{"formula": "monoclinic Na2In2SnSe6", "sg": "C2/m, No. 12", "xc": "r2SCAN+rVV10", "hole eff. mass (b direction) [mₑ]": 0.39, "effective mass of holes in the a direction [mₑ]": 0.85, "out-of-plane hole effective mass (⊥ ab) [mₑ]": 5.3}